Calculated properties

## FeRhO2(SO4) (P-1)
r2SCAN+U+rVV10 results
theoretical density: 4.86 g/cm^3
signed distance to the hull of all other phases (positive above): 64 meV per atom

## MnTcO3 (R3c)
r2SCAN+U results
theoretical density: 6.03 g/cm^3
signed distance to the hull of all other phases (positive above): 3 meV per atom

## Sc2SnO5 (P-1)
r2SCAN+rVV10 results
theoretical density: 5.17 g/cm^3
signed distance to the hull of all other phases (positive above): 44 meV per atom
cohesive energy: 6.40 eV per atom

## TiGe3N5 (P3m1)
r²SCAN results
theoretical density: 5.39 g/cm^3
signed distance to the hull of all other phases (positive above): 77 meV per atom
cohesive energy: 4.96 eV per atom
electronic DOS g(E_F): 0.08 per eV per atom

## ZrNbMoS5 (P-1)
r2SCAN+rVV10 results
theoretical density: 4.76 g/cm^3
signed distance to the hull of all other phases (positive above): 96 meV per atom
cohesive energy: 5.57 eV per atom
electronic DOS g(E_F): 0.31 per eV per atom

## CaCrAs (P4/nmm)
r²SCAN results
theoretical density: 4.42 g/cm^3
signed distance to the hull of all other phases (positive above): 33 meV per atom
cohesive energy: 3.65 eV per atom
electronic DOS g(E_F): 0.08 per eV per atom

## BaPt3O4 (Pm-3n)
r²SCAN results
theoretical density: 12.20 g/cm^3
signed distance to the hull of all other phases (positive above): 172 meV per atom
cohesive energy: 4.88 eV per atom
electronic DOS g(E_F): 0.15 per eV per atom

## KAg3P (P6_3/mmc)
r²SCAN results
theoretical density: 5.68 g/cm^3
cohesive energy: 2.57 eV per atom
electronic DOS g(E_F): 0.29 per eV per atom

## Y2PtSe5 (P-3m1)
r2SCAN+rVV10 results
theoretical density: 5.77 g/cm^3
signed distance to the hull of all other phases (positive above): 143 meV per atom
cohesive energy: 4.93 eV per atom

## Sn3SbAs (C2/c)
r2SCAN+rVV10 results
theoretical density: 6.77 g/cm^3
signed distance to the hull of all other phases (positive above): 28 meV per atom
cohesive energy: 3.27 eV per atom
electronic DOS g(E_F): 0.32 per eV per atom

## CrThS3 (Pnma)
r2SCAN+rVV10 results
theoretical density: 6.16 g/cm^3
signed distance to the hull of all other phases (positive above): -8 meV per atom
cohesive energy: 5.63 eV per atom

## VTe3 (Cmcm)
r2SCAN+rVV10 results
theoretical density: 7.14 g/cm^3
signed distance to the hull of all other phases (positive above): 162 meV per atom
cohesive energy: 3.36 eV per atom
electronic DOS g(E_F): 0.38 per eV per atom

## Ni2FeInMo2O8 (Pmma)
r2SCAN+U results
theoretical density: 6.20 g/cm^3

## CuMgV2O6 (Amm2)
r2SCAN+U results
theoretical density: 3.44 g/cm^3
signed distance to the hull of all other phases (positive above): 55 meV per atom

## Li3NbO4 (P-1)
r²SCAN results
theoretical density: 3.32 g/cm^3
signed distance to the hull of all other phases (positive above): 67 meV per atom
cohesive energy: 5.38 eV per atom

## Ba2NiRuTe6 (C2)
r²SCAN results
theoretical density: 6.28 g/cm^3
signed distance to the hull of all other phases (positive above): 73 meV per atom
cohesive energy: 3.83 eV per atom
electronic DOS g(E_F): 0.18 per eV per atom